| crystal | system | theory | remark | result |
|---|---|---|---|---|
| amorphous-phase In2O3 | O atom (of a hydroxyl; neighbours In at 2.19 Å (which has 5 O), In at 2.31 Å (6 O), In at 2.47 Å (5 O); H at 0.974 Å; 0.97 Å from the defect) at interstitial H (charge +1; as a hydroxyl; nearest metals In at 2.6 Å, In at 2.7 Å, In at 3.1 Å, In at 3.3 Å and In at 3.4 Å), broadening = 1 eV, energy calibrated to expt. ZnO peak | LAK with a full core hole on r2SCAN geometries | such values missed their lab check; a learned potential made the glass; includes a lasting rearrangement of the glass | onset of the O K-edge absorption (where the cross-section reaches 0.25 Mb) 533.02 eV; centroid of the O K-edge absorption (over 528 to 548 eV) 539.13 eV; peak energy of the O K-edge absorption (1st of 3 peaks) 535.1 eV; peak energy of the O K-edge absorption (2nd of 3 peaks) 538.2 eV; peak energy of the O K-edge absorption (3rd of 3 peaks) 543.6 eV |
| beta-Si3N4 | Hf atom occupying a Si lattice site (HfSi), 1E20 defects/cc, defect charge -2, free-carrier scattering off | HSE06 (partly with r2SCAN force constants) + T-matrix and Boltzmann transport | the same calculation in r2SCAN missed its lab check on dopants that give free carriers; the defect's scattering is probably a little low; this method makes the pure crystal's conductivity far too high | lattice thermal conductivity at 300 K (perpendicular to c) 39.5 W/(m K); lattice thermal conductivity at 300 K (along c) 64.9 W/(m K) |
| amorphous In-Zn oxide (In:Zn = 1:3) | O atom (bonded to 1 In and 3 Zn; 2.95 Å from the defect) at interstitial H (charge -1; as H on metal; nearest metals Zn at 1.6 Å, Zn at 1.7 Å, Zn at 2.7 Å, In at 2.9 Å and Zn at 3.2 Å) | LAK on r2SCAN geometries | such values missed their lab check; a learned potential made the glass; usually not the lowest form at this charge; includes a lasting rearrangement of the glass; the sign means little, as η is near 1 | quadrupole coupling C_Q of ¹⁷O 1.63 MHz |
| ZnO(10-10) (wurtzite, clean surface) | C atom (in C4H10AlO; bonded to 3 H and Al) of the adsorbed product of the step AlMe2(OiPr) → AlMe(OiPr)* + Me*, adsorbate coverage of 0.75 per nm² | HSE06 ΔSCF on r2SCAN+rVV10 geometries | not checked against measurements; the product may have lower forms | core-level C 1s binding-energy shift (relative to C bonded to 3 H and Al in gaseous AlMe2(OiPr)) -0.91 eV |